Calculated properties

Task: estimate the RPBE//rev-vdW-DF2 result for the loss of one O atom from adsorbed COOH to the Ru(10-15) surface, leaving COH* and O* (remark: not checked against measurements).
Answer: reaction energy with each species adsorbed separately -0.27 eV